{"formula": "orthorhombic Cu2PbO3", "sg": "Cmmm", "xc": "MACE-MPA-0 (machine-learned potential)", "Hill-averaged shear modulus GH [GPa]": 26.93, "Young's modulus E in the Hill approximation [GPa]": 72.75, "VRH Poisson's ratio": 0.351, "longitudinal wave speed cL in a polycrystal [km/s]": 3.976, "transverse sound velocity vt of the polycrystalline aggregate [km/s]": 1.906, "Debye temperature from elastic constants [K]": 263.0}